Computed values

Task: estimate the r²SCAN result for an O atom (bonded to 1 In, 1 Ga and 2 Zn; 2.84 Å from the defect) at an O vacancy holding two H (charge 0; as two H on metals; the missing O was bonded to 1 In, 1 Ga and 2 Zn; nearest metals Ga at 1.9 Å, Zn at 2.1 Å, Zn at 3.1 Å, In at 3.3 Å and In at 3.4 Å) in amorphous InGaZnO4 (cooled at 270 K/ps) (remark: such values missed their lab check; a learned potential made the glass; includes a lasting rearrangement of the glass).
Answer: quadrupole coupling C_Q of ¹⁷O 2.90 MHz and field-gradient asymmetry η 0.81